When the reaction Mo(N(CH3)2)* → Mo(CH3NCH2)* + H* on Mo/N-terminated β-Mo2N(001) is calculated with r2SCAN+rVV10//rev-vdW-DF2 (remark: this method puts whole depositions too far uphill), the ΔE_rxn (species adsorbed separately) is -0.18 eV.